SiH2 adsorbed on Ir(211) / rev-vdW-DF2 (remark: some starts fell apart, so it may be short-lived) / minimum adsorbate–surface Si–Ir distance: 2.39 Å / Si–H bond length in the adsorbate: 1.50 Å